Calculated properties

We ran r²SCAN and r²SCAN+rVV10 on LaAs2 in P21/c and found that its optical dielectric constant is 16.1, its ε_ion is 6.49, its refractive index is 4.01, its birefringence is 0.316, its sub-gap reflectivity R is 0.361 and its electronic dipole polarizability is 15.0 Å³ per formula unit. When calcium chromate (CaCrO4) in I41/amd, tetragonal is calculated with HSE06, the optical dielectric constant is 3.26, the refractive index is 1.81, the birefringence is 0.098, the sub-gap reflectivity R is 0.082 and the electronic dipole polarizability is 8.38 Å³ per formula unit. We ran r²SCAN on MgZrN2 in I41/amd, tetragonal and found that its optical dielectric constant is 8.04, its ε_ion is 43.1, its refractive index is 2.84, its birefringence is 0.124, its sub-gap reflectivity R is 0.229 and its electronic dipole polarizability is 7.66 Å³ per formula unit. When PtVO4 in I41md is calculated with r²SCAN and HSE06, the optical dielectric constant is 8.09, the ε_ion is 17.4, the refractive index is 2.84, the birefringence is 0.220, the sub-gap reflectivity R is 0.230 and the electronic dipole polarizability is 10.4 Å³ per formula unit. When Ti2O(PO4)2 in P-1, triclinic is calculated with HSE06, the optical dielectric constant is 2.88, the refractive index is 1.70, the birefringence is 0.108, the sub-gap reflectivity R is 0.067 and the electronic dipole polarizability is 18.2 Å³ per formula unit. When hexagonal perovskite rubidium magnesium hydride in P63/mmc, hexagonal is calculated with HSE06, the optical dielectric constant is 3.32, the refractive index is 1.82, the birefringence is 0.006, the sub-gap reflectivity R is 0.085 and the electronic dipole polarizability is 7.42 Å³ per formula unit. We ran HSE06 on SrSi(PO4)2 in C2/m and found that its optical dielectric constant is 2.65, its refractive index is 1.63, its birefringence is 0.017, its sub-gap reflectivity R is 0.057 and its electronic dipole polarizability is 11.9 Å³ per formula unit. We ran r²SCAN+U and HSE06 on CaLaMnCrO6 in Pc, monoclinic and found that its optical dielectric constant is 5.50, its ε_ion is 17.0, its refractive index is 2.34, its birefringence is 0.008, its sub-gap reflectivity R is 0.162 and its electronic dipole polarizability is 15.9 Å³ per formula unit. We ran HSE06 on MgGaAlO4 in P4122, tetragonal and found that its optical dielectric constant is 3.16, its refractive index is 1.78, its birefringence is 0.001, its sub-gap reflectivity R is 0.078 and its electronic dipole polarizability is 6.74 Å³ per formula unit. We ran r²SCAN on Hf2ZrPt4Sb4 in I-42m, tetragonal and found that its optical dielectric constant is 15.6, its ε_ion is 2.61, its refractive index is 3.95, its birefringence is 0.069, its sub-gap reflectivity R is 0.355 and its electronic dipole polarizability is 50.2 Å³ per formula unit. When Sn2O(C4O4)·H2O in C2/m is calculated with HSE06, the optical dielectric constant is 4.04, the refractive index is 2.01, the birefringence is 0.318, the sub-gap reflectivity R is 0.113 and the electronic dipole polarizability is 20.6 Å³ per formula unit. When inverse spinel nickel aluminate in Imma, orthorhombic is calculated with PBEsol+U, the optical dielectric constant is 3.64, the ε_ion is 5.41, the refractive index is 1.91, the birefringence is 0.015, the sub-gap reflectivity R is 0.098 and the electronic dipole polarizability is 7.44 Å³ per formula unit. Experiment gives NiAl2O4 (Fd-3m) a refractive index of 1.875 (at 589 nm). When Th(SO4)(TeO3) in P21/c, monoclinic is calculated with r²SCAN and r²SCAN+rVV10, the optical dielectric constant is 3.62, the ε_ion is 8.59, the refractive index is 1.90, the birefringence is 0.133, the sub-gap reflectivity R is 0.097 and the electronic dipole polarizability is 15.2 Å³ per formula unit. When double perovskite Sr2SmSbO6 is calculated with HSE06, the optical dielectric constant is 3.61, the refractive index is 1.90, the birefringence is 0.009, the sub-gap reflectivity R is 0.096 and the electronic dipole polarizability is 16.1 Å³ per formula unit. When Ni(NO3)2 in Pa-3 is calculated with HSE06, the optical dielectric constant is 2.79, the refractive index is 1.67, the birefringence is 0.000, the sub-gap reflectivity R is 0.063 and the electronic dipole polarizability is 9.06 Å³ per formula unit. When palladium pyrophosphate (Pd2P2O7) in C2/c, monoclinic is calculated with HSE06, the optical dielectric constant is 3.52, the refractive index is 1.88, the birefringence is 0.115, the sub-gap reflectivity R is 0.093 and the electronic dipole polarizability is 15.2 Å³ per formula unit.